Calculated properties

| crystal | symmetry | functional | result |
|---|---|---|---|
| Mg15HgZn8Se16S8 | P1 | r2SCANh | computed band-gap energy (incl. SOC) 3.25 eV; ρ_calc 3.77 g/cm3; ΔE vs. competing phases 33 meV atom⁻¹ |
| KNaBi2Ti4O12 | Amm2 | HSE06 hybrid DFT | computed band-gap energy (incl. SOC) 4.33 eV |
| K16Si7CSe8S16 | Cm | HSE06 hybrid DFT | computed band-gap energy (incl. SOC) 2.98 eV |
| Bi15GaZr16O56 | R-3m | HSE06 hybrid DFT | computed band-gap energy (incl. SOC) 3.39 eV |